Computed values

trigonal YOF, Nb dopant on an Y site (NbY) by DD-RSH-CAM → nearest-neighbour distance dNN of Nb (neighbour: O), charge -2 2.06 Å, displacement of Nb from the lattice site in charge state -2 0.86 Å, nearest-neighbour distance dNN of Nb (neighbour: O), charge -3 2.17 Å, displacement of Nb from the lattice site in charge state -3 0.90 Å, nearest-neighbour distance dNN of Nb (neighbour: O), charge -4 2.07 Å, displacement of Nb from the lattice site in charge state -4 0.76 Å
γ-InSe (R3m) doped with Cd on 2% of the In sites (3.4×10²⁰ cm⁻³), bulk, neutral dopants in a periodic supercell, site with 3 Se and 1 In neighbors above the layer midplane (along z), pristine r2SCAN+rVV10 lattice constants, 3m site symmetry, SOC neglected by TASK on r2SCAN+rVV10 geometries (remark: not checked against measurements; another form is close in energy, and other methods may prefer it) → Fermi level position below the valence band maximum 0.232 eV, CBM position above EF 1.704 eV
•N≡Ga3 dangling bond with an added F, near the interface of Si₃N₄ on polar-face GaN, depth 1.0 Å in the GaN, N-polar (000-1) face against Si₃N₄, interface 2 by r2SCAN (remark: one site in one model; the site was built around H, so may be tight; a lower structure may be missing; the passivant doesn't stay bonded at the defect; the defect moves or rebonds away from this site; its depth differs with its charge; not checked against measurements) → energy released on binding a free F atom, with the defect in charge state -1 both before and after 3.31 eV, binding energy relative to an isolated F atom with the Fermi level at midgap of GaN (positive = bound) 3.40 eV, E_bind(F) (isolated-atom reference, exothermic positive, EF = E_CBM of GaN) 4.58 eV
amorphous In-Ga oxide (In:Ga = 3:1), O atom (bonded to 2 In and 1 Ga; 3.97 Å from the defect) at interstitial H (charge -1; as H on metal; nearest metals Ga at 1.6 Å, Ga at 2.9 Å, In at 2.9 Å, In at 3.0 Å and Ga at 3.2 Å) by r2SCAN (remark: such values missed their lab check; a learned potential made the glass; usually not the lowest form at this charge) → nuclear quadrupole coupling constant C_Q of ¹⁷O 5.31 MHz, asymmetry parameter of the nuclear quadrupole interaction 0.41
free-standing α-Al₂O₃ in the corundum structure (R-3c, (11-20) slab, thickness = 6 cation layers), indexed with a = 4.8 Å, b = 4.8 Å, c = 13.0 Å, 1 × (3 O → 2 N) per face per 36 Å² cell by one-shot HSE06 on r2SCAN+rVV10 orbitals and geometries (remark: not checked against measurements; the k-mesh can miss a band edge) → mean ionization potential (IP) of the top and bottom surfaces 6.97 eV, electron affinity χ (two-surface average) 2.18 eV, calculated band-gap energy (counting any surface states) 4.8 eV
reaction Ru(EtCp)2* + O* → Ru(EtCp)* + cyclo[C(CH2CH3)CHCH(O)CHCH]* on Ru(10-11) by rev-vdW-DF2 (remark: this method missed its lab check; only an estimate, as no saddle converged) → activation barrier with respect to the separately adsorbed reactants 1.69 eV
Zn and Hf co-doped wurtzite AlN (16.7% and 16.7% of cation sites, respectively), (0001) film, -2% biaxial strain, one Al₃₂Zn₈Hf₈N₄₈ SQS, lowest-barrier unconstrained switching path found, 48 f.u. by PBEsol (remark: not checked against measurements) → ferroelectric switching barrier 71.2 meV per formula unit
amorphous InGaZnO4 of low density (5.24 g/cm³), O atom (bonded to 4 In; 2.84 Å from the defect) at an O vacancy with one H 2.5 Å away (charge -1; as H on metal; the missing O was bonded to 1 In and 2 Zn; the metals nearest to the vacant site are Zn at 1.2 Å, In at 1.9 Å, Zn at 2.8 Å, Ga at 3.1 Å and Ga at 3.4 Å) by HSE06 on r2SCAN geometries (remark: such values missed their lab check; a learned potential made the glass; metals trap two of the electrons, and in HSE06 such forms are almost never as stable as charge +1) → nuclear quadrupole coupling constant C_Q of ¹⁷O 2.41 MHz